compound & system & functional & remark & result \\
\hline
amorphous In-Ga-Zn oxide (In:Ga:Zn = 1:3:2) & O atom (of those within 4 Å) whose 1s level changes most at an O vacancy (charge 0) & r2SCAN with a full core hole & such values missed their lab check; a learned potential made the glass & O K-edge XAS onset energy averaged over 16 sites (at a cross section of 0.25 Mb, broadened by 1 eV, aligned to the experimental ZnO peak) 532.35 eV; O K-edge onset (σ = 0.25 Mb, 1 eV broadening, calibrated to expt. ZnO peak, min. of 16 sites) 531.50 eV; highest O K-edge XAS onset energy among 16 sites (at a cross section of 0.25 Mb, broadened by 1 eV, aligned to the experimental ZnO peak) 532.98 eV; 1σ spread in the O K-edge onset energy across 16 sites 0.41 eV; mean O K-edge onset energy of the 4 sites coordinated by 2 Ga and 1 Zn (at a cross section of 0.25 Mb, 1 eV broadening, aligned to the experimental ZnO peak) 532.71 eV; mean O K-edge onset energy of the 3 sites coordinated by 1 Ga and 3 Zn (at a cross section of 0.25 Mb, 1 eV broadening, aligned to the experimental ZnO peak) 532.12 eV \\
MoOI₂/Mo(110) & - & detailed balance with unit sticking on rev-vdW-DF2 & this method missed its lab check on binding energies; some starts fell apart, so it may be short-lived & common logarithm of the desorption rate coefficient k_des in s⁻¹ at 200 °C -46.6; common logarithm of the desorption rate coefficient k_des in s⁻¹ at 300 °C -35.2; common logarithm of the desorption rate coefficient k_des in s⁻¹ at 400 °C -27.1 \\
Si(111):Cl with one Cl on every top-layer Si atom, plus 10.4 adsorbed Cl per nm² & surface area of 1.15 nm² per cell & r2SCAN+rVV10 & a rebuilt layer, which a real surface needn't reach; from a provisional projection & mean Cl-Si ICOHP for added chlorine bonded to 1 Si -7.08 eV; ⟨ICOBI⟩(Cl–Si), added Cl, CN_Si = 1 0.89 \\
W(110) bearing 3.5 terrace Br per nm² & etch step *WBr2 + *Br → WBr3(g) (the W is an adatom, and takes Br from the terrace), surface area of 1.13 nm² per cell & rev-vdW-DF2//r2SCAN+rVV10 & not checked against measurements; the open-shell product is less sure & reaction energy including product desorption 6.83 eV; reaction energy of the product desorption step 5.98 eV \\
gas-phase dissociative ionization e⁻ + Mo(NtBu)2Br → Mo(NtBu)Br + NtBu⁺ (rearranged) + 2 e⁻ & - & B2GP-PLYP-D3(BJ)//ωB97X-D3(BJ) & not checked against measurements; spin-contaminated & thermodynamic threshold energy at 0 K 10.91 eV \\
surface-fluorinated α-Al₂O₃(0001), 15.3 F nm⁻² & reaction Al(NMe2)* + F* + Ga(NMe2)3(g) → Al(NMe2)2* + GaF(NMe2)2(g) at a top Al atom (originally bonded to 3 O and 3 F), surface area of 1.37 nm² per cell & r2SCAN+rVV10 & not checked against measurements; a state may be metastable & reaction energy of ligand uptake 1.96 eV \\
H_i defect in amorphous Ga-Zn oxide, cation ratio Ga:Zn = 5:1 & defect charge -1, Ga–H bond of 1.55 Å, H to nearest O 2.37 Å & DFT (r2SCAN) & a learned potential made the glass; this method's wavenumbers just missed their lab check & highest harmonic vibrational frequency of H 1990 cm-1; net atomic charge of H from Bader analysis -0.43 e \\
reaction cyclo[CH₂CH₂CH₂CH₂CH]* → cyclo[CH₂CH₂CH₂CHCH]* + H* on Al-terminated RuAl(100) & - & optB88-vdW//rev-vdW-DF2 & not checked against measurements & energy of reaction with all species adsorbed separately 0.22 eV \\
Cl-terminated (-111) surface of monoclinic HfO₂ with 9.2 Cl atoms per nm² & reaction Hf(C2H5)* + 3 Cl* → Hf vacancy + HfCl3(C2H5)(g) at a top Hf atom (originally bonded to 4 O and 3 Cl), surface area of 1.31 nm² per cell & HSE06-D3(BJ)//r2SCAN+rVV10 & not checked against measurements; includes the strain of a crowded layer; may include a rearrangement of the surface & energy cost of releasing the etch product from the surface into the gas phase 1.93 eV \\
decomposition of surface-bound SiH₃F to surface-bound SiH₃ and fluorine adatom on Ru(0001) & - & r2SCAN+rVV10//rev-vdW-DF2 & the same calculation in rev-vdW-DF2 missed its lab check; it probably has a faster way to split; only an estimate, as no saddle converged; a reactant or product has no intact minimum & apparent activation energy relative to the gas-phase reactant -1.83 eV \\
gaseous GaH3(AsH3) & name: (arsine)trihydridogallium & ωB97X-D3(BJ) & - & ZPE 1.227 eV; minimum harmonic frequency ω_min 106 cm-1; highest harmonic frequency 2338 cm-1 \\
a-SiO₂ slab with 4.1 surface OH per nm² & reaction O-H* + WF6 → O-WF5* + HF at a full inhibitor layer of bis(dimethylamino)dimethylsilane (bound by SiMe2(NMe2)2 + H* → SiC4H12N* + C2H7N; 2.1 per nm²), less one molecule per cell,, surface cell area 1.45 nm², p = 10 Pa & transition-state theory on optB88-vdW//r2SCAN+rVV10 & not checked against measurements; one patch of a glass that a learned potential made; the reference layer relaxed to a lower form; the slab has a lower form; with estimated vibrations & Arrhenius activation energy for reaction from the adsorbed state (400 °C) 1.08 eV; log10 of the surface reaction rate constant relative to the adsorbed state, k in s⁻¹, T = 400 °C 3.1; log10 of the back-reaction rate constant in s⁻¹ at 400 °C 10.6; log10 of the reaction probability per surface collision at 400 °C -9.1 \\
amorphous InGaZnO4 of low density (5.24 g/cm³) & Ga atom (neighbours O at 1.83, 1.88 and 1.91 Å; H at 1.58 Å; nearest metal Zn at 2.70 Å; 1.55 Å from the defect) at an O vacancy holding one H (charge +1; as H on metal; the missing O was bonded to 1 In, 1 Ga and 1 Zn; nearest metals Ga at 1.5 Å, Zn at 2.4 Å, In at 3.3 Å, Zn at 3.4 Å and Zn at 3.4 Å) & DFT (r2SCAN) & such values missed their lab check; a learned potential made the glass; the sign means little, as η is near 1 & gallium-71 quadrupolar coupling C_Q 21.2 MHz; quadrupolar asymmetry parameter ηQ 0.96 \\
Ir(111) surface with a 1/4 ML (2×2) oxygen overlayer in fcc hollow sites & surface Ir atom (bonded to 9 Ir, and to I of the adsorbate; 1.2 Å below the adsorbate-free surface's top heavy atom; one of 2 alike) beside reacted SiH2I2 (split into HISi (on Ir and O), OH (with O from the slab, with no bond to the surface) and I (on Ir)), surface concentration Γ = 0.98 nm⁻² & r2SCAN+rVV10 & other products may be lower & min. Ir-Ir bond distance 2.66 Å; maximum Ir–Ir bond length 2.82 Å; interatomic distance of the Ir-I bond (substrate to adsorbate) 2.73 Å \\
Ta_3 cluster on an h-BN monolayer & most stable structure located, not reacted with the substrate & r2SCAN+rVV10 & this method missed its lab check & average adatom–adatom binding energy per atom of the cluster, isolated-adatom reference (positive = attractive) 3.48 eV; E_(N−1) + E1 − EN (adsorbed clusters and isolated adatom) 6.24 eV; energy per metal atom referenced to the bulk phase of the metal 4.02 eV; energy released per atom on forming the adsorbed cluster from free gas-phase atoms (positive if exothermic) 4.28 eV \\
antipolar orthorhombic (Pbca) ZrO2 with Ca on 3.12% of the cation sites and compensating vacancies on 1.56% of the O sites & clamped to the polar phase's (001) plane at 0% biaxial strain, in its own lowest orientation, one quasi-random Zr31CaO63 cell & r2SCAN+rVV10 & not checked against measurements & ΔE vs. polar Pca21 film -10.6 meV per formula unit \\
free pair of neutral manganese and tin atoms & lowest electronic state identified & scalar-relativistic r2SCAN & - & energy of the HOMO with the atoms 1.3 Å apart -4.08 eV; energy of the HOMO with the atoms 1.4 Å apart -3.93 eV; energy of the HOMO with the atoms 1.5 Å apart -4.06 eV; energy of the HOMO with the atoms 1.6 Å apart -3.91 eV; energy of the HOMO with the atoms 1.8 Å apart -4.30 eV; energy of the HOMO with the atoms 2 Å apart -4.64 eV \\
gaseous c-C5F10 & name: decafluorocyclopentane & B2GP-PLYP-D3(BJ)//ωB97X-D3(BJ) & not checked against measurements & vertical electron detachment energy of the anion 1.77 eV \\
gas-phase dissociation iPr⁻ → C3H6 + H⁻ & parent molecule: isopropyl radical & ωB97M-V//ωB97X-D3(BJ) & not checked against measurements; more diffuse functions might bind the anion more; the ion is at best metastable & E_diss at 0 K 0.49 eV \\
rhombohedral GeTe & substitutional barium on the germanium site (BaGe) & hybrid DFT (HSE06) & - & nearest-neighbour Ba–Te distance, charge state 0 3.25 Å; Δr(Ba) from the lattice site, q = 0 0.29 Å \\
amorphous 2:1:2 indium-gallium-zinc oxide & Zn atom (bonded to 5 O at 2.05 to 2.20 Å), sample 2, generated by quenching, no defect introduced & DFT (r2SCAN) & such values missed their lab check; a learned potential made the glass & C_Q(⁶⁷Zn) -17.9 MHz; quadrupolar asymmetry parameter ηQ 0.24 \\
freestanding (001)-oriented Hf₀.₅Zr₀.₅O₂ thin film 6 cation layers thick, cut from the ferroelectric orthorhombic Pca2_1 phase & polar axis c, Hf and Zr in alternate planes, 1×2 cell, with 2 × (OH⁻ added on the positive face and H⁺ added on the negative face), doped with 2 La for Hf and 1 O vacancy per 53 Å² cell, dopants in the outermost cation layer at the polarization's positive face & r2SCAN+rVV10 & not checked against measurements; includes a lasting rearrangement of the host & avg. effective CN of La 6.2; ⟨d_bond⟩ of La 2.460 Å; mean La Bader charge 2.17 e; shortest La–La distance 3.69 Å; minimum distance between La and the oxygen vacancy 2.23 Å; change in bond vectors far from the dopant atoms (mean) 0.02 Å \\
fourth transition state in the aqueous cleavage of the Si-O bond of SiF3-OSi(OH)3 (a cluster model of SiO2) by water (helped by H3PO4) & 3 further explicit waters, etchant at 1 mol/L, associative path; at this point: Si-O breaks & B3LYP-D4/C-PCM & - & Si–O_LG distance (LG: leaving group) 2.873 Å; absolute value of the imaginary frequency 46 cm-1 \\
wurtzite GaN with In on 8.33% of the cation sites & (0001) film at -2% biaxial strain, one quasi-random Ga44In4N48 cell & DFT (r2SCAN) & the same calculation in r2SCAN+rVV10 missed its lab check & ε∞,⊥ 5.38; electronic dielectric constant along [0001] 5.72 \\
Si0.5Ge0.5(100)-(2×1), with one Cl on each dimer atom & etch step (*Ge)2(*SiCl)GeCl + Cl2(g) → (*Ge)2GeCl2 + *SiCl2 (Cl2 breaking the Ge-Si dimer bond), at the Ge that starts bonded to Cl at 2.16, Ge at 2.44, Ge at 2.45 and Si at 2.47 Å, whose 2.47 Å bond breaks, 1.22 nm² cell & r2SCAN+rVV10 & a state is metallic, and so sensitive to the k-mesh; one random arrangement of the alloy & ZPE correction to the activation energy from the adsorbed state -0.02 eV; transition-state ZPVE relative to that of the separated reactants -0.01 eV \\
molecular O₂ interstitial defect in amorphous InGaO (In/Ga = 2/1) & charge -1, as a superoxide ion, with O bonded to Ga at 2.14 Å, In at 2.37 Å, and O bonded to In at 2.29 Å & DFT (r2SCAN) & a learned potential made the glass & bond length d(O-O) 1.322 Å; highest harmonic LVM wavenumber of the defect in a rigid host 1156 cm-1; avg. Bader charge per atom of that O -0.39 e \\
an O vacancy near the interface of amorphous SiO2 on amorphous InGaZnO4 (model 2) & 6.4 Å into the amorphous InGaZnO4 from interface 2, at a site bonded to 2 Ga + 1 In + 1 Zn, Fermi level at the VBM of amorphous InGaZnO4, against O2 molecules & DFT (r2SCAN) & one site in one model; includes a wider rearrangement of the stack; not converged with the cell's size; a lower structure may be missing; not checked against measurements & defect formation energy in charge state +2 -0.22 eV \\
neutral aqueous hydrolysis of Si(NH₂)₃–NHBH₂ (a cluster mimicking SiBN) at the Si–N bond & associative pathway in pure water, 3 extra explicit H2O & ωB97M-V/C-PCM//B3LYP-D4 & this method missed its lab check; the change with temperature is unreliable; probably overstates the barrier, as another protonated group would leave first; ωB97M-V's Si-N barriers are far below those from measured etch rates & log10 of the reaction rate per bond in 1/s from the Eyring equation for pure water at 80 °C -1.9; log10 of the reaction rate per bond in 1/s from the Eyring equation for pure water at 160 °C -0.6 \\
non-crystalline Ga-Zn oxide of metal composition Ga:Zn = 1:2 & Zn atom (bonded to 4 O; 3.74 Å from the defect) at an O vacancy (charge +2; the missing O was bonded to 2 Ga and 2 Zn; nearest metals Zn at 1.6 Å, Zn at 2.1 Å, Ga at 2.4 Å, Ga at 2.9 Å and Zn at 3.1 Å) & HSE06 on r2SCAN geometries & such values missed their lab check; a learned potential made the glass; includes a lasting rearrangement of the glass & C_Q(⁶⁷Zn) 24.2 MHz \\
gaseous SiBr(NMe2) & name: bromo(dimethylamido)silicon & binary-encounter-Bethe (BEB) theory on Hartree-Fock orbitals with an ωB97M-V threshold & not checked against measurements & maximum total electron-impact ionization cross section 14.7 Å²; electron energy at the ionization cross section maximum 67 eV \\
gaseous AsMe2(NCO) & name: (isocyanato)dimethylarsine & binary-encounter-Bethe (BEB) theory on Hartree-Fock orbitals with an ωB97M-V threshold & not checked against measurements & total electron impact ionisation cross-section at 70 eV 13.1 Å²; total electron impact ionisation cross-section at 100 eV 12.9 Å²; total electron impact ionisation cross-section at 200 eV 10.4 Å²; total electron impact ionisation cross-section at 500 eV 6.15 Å²; total electron impact ionisation cross-section at 1000 eV 3.74 Å² \\
the aqueous cleavage of the Si-Cl bond of Si(OH)3-Cl by water & 3 further explicit waters, in pure water, an alternative to the lowest path found, direct path with no adduct & LC-ωPBE-D3(BJ)/SMD//B3LYP-D4 & this method missed its lab check & ΔG‡(25 °C, largest rise from reactants or any earlier minimum) 46.9 kJ/mol \\